DFT results

ZrTe (zirconium monotelluride) (I41md) was studied in r2SCAN, where its magnetic moment equals 0.0 Bohr magnetons per atom.

cubic ZnSe (110) grown on 1:2 ordered perovskite Ba3MgNb2O9 (11-20) was studied in r²SCAN+rVV10 with HSE06 band edges, where its band offset VBM(ZnSe) − VBM(Ba3MgNb2O9) equals 2.27 eV and its band offset CBM(ZnSe) − CBM(Ba3MgNb2O9) equals 0.354 eV.

orthorhombic molybdenum monoboride (partner: GaN(10-10), face: (0 2 1)) was studied in r²SCAN+rVV10 with HSE06's edges, where its Schottky barrier EC − EF at the junction with GaN(10−10) (r2SCAN+rVV10, HSE06-corrected band edges) equals 1.04 eV and its p-type Schottky barrier height on GaN(10−10) (r2SCAN+rVV10 with HSE06 band edges) equals 2.21 eV.

Within r²SCAN+rVV10, Fd-3m LaRu2(100) on F-43m ZnS(100), fit 2 (remark: this method failed a lab check: work of separation) is found to have a work of separation of 2.57 J/m^2.

Within r²SCAN+rVV10 with HSE06 band edges, hexagonal ZnO (10-10) grown on orthorhombic AlGaN2 (110) [wurtzite (10-10)], fit 2 is found to have a band offset VBM(ZnO) − VBM(AlGaN2) of -0.474 eV and a band offset CBM(ZnO) − CBM(AlGaN2) of -2.34 eV.

tetragonal Cu2ZnGeS4 (103) on a tetragonal CuGaS2 (103) substrate, fit 2 was studied in r²SCAN+rVV10, where its work of separation equals 1.68 J/m^2, its shortest nearest-neighbor distance across the interface equals 2.25 Å and its interfacial dipole shift equals -0.711 eV.

the TiN (110) (rock salt type)–Co (0001) interface was studied in r²SCAN+rVV10, where its work of separation equals 3.31 J/m^2, its work of adhesion Wad (at most 2γ_metal) equals 3.31 J/m^2, its equilibrium wetting angle θeq equals 72.5 ° and its separation between the metal and substrate slabs equals 1.93 Å.

Within r²SCAN+rVV10 with HSE06 band edges, cubic BaF2 (111) grown on hexagonal BaAgSb (0001) is found to have a band offset VBM(BaF2) − VBM(BaAgSb) of -8.06 eV and a band offset CBM(BaF2) − CBM(BaAgSb) of 0.417 eV.

Within r²SCAN+rVV10, tetragonal W2B (211) on a cubic BaSnO3 (100) substrate (remark: this method failed a lab check: work of separation) is found to have a work of separation of 2.61 J/m^2.

ThBa3N2Br (R3m) was studied in r²SCAN+rVV10, where its shear elastic modulus equals 11 GPa and its tensile modulus equals 32 GPa.

Within r2SCAN, BeZr2B3 (P6/mmm) is found to have a compression modulus of 206 GPa.

Y/InP (001) was studied in r²SCAN with HSE06 band edges (remark: this method failed a lab check: a barrier's change between two contacts on one III–V crystal; this method failed a lab check: a barrier's change between two nitrides or other such compounds on Si or Ge), where its Schottky barrier to the conduction band equals -0.0648 eV and its Schottky barrier to the valence band equals 1.40 eV.